{"compound": "Ti3O3N2", "space_group": "Cm", "method": "r2SCAN", "remark": "signs depend on the cell's orientation", "electrons' part of the Pockels coefficient (r62) [pm/V]": 1.35, "electrons' part of the Pockels coefficient (r11) [pm/V]": 0.93, "electrons' part of the Pockels coefficient (r33) [pm/V]": 0.01, "electrons' part of the Pockels coefficient (r53) [pm/V]": -1.05, "electrons' part of the Pockels coefficient (r23) [pm/V]": 0.19, "electrons' part of the Pockels coefficient (r21) [pm/V]": 0.97}